Calculations on S on O's site next to Sn on Hf's site in monoclinic HfO2 (space group P21/c) (charge -2, on the O site with 3 Hf at 2.04 to 2.14 Å, atom: Hf with 6 O at 2.08 to 2.29 Å and 1 S at 2.38 Å, 2.4 Å from the defect) with r²SCAN yield a ground-state q_Bader(Hf) of 2.53 e and a Bader charge difference Δq of Hf (defective minus pristine crystal) of -0.12 e.